{"formula": "ZrN", "sg": "Fm-3m", "case": "in biaxial tension in (100), equal strains in the plane, free along its normal", "xc": "r²SCAN", "mean in-plane Cauchy stress at a biaxial strain of 0.8% [GPa]": 4.61, "mean in-plane Cauchy stress at a biaxial strain of 2% [GPa]": 10.7, "mean in-plane Cauchy stress at a biaxial strain of 4% [GPa]": 19.1, "mean in-plane Cauchy stress at a biaxial strain of 6% [GPa]": 25.4, "mean in-plane Cauchy stress at a biaxial strain of 8% [GPa]": 29.7}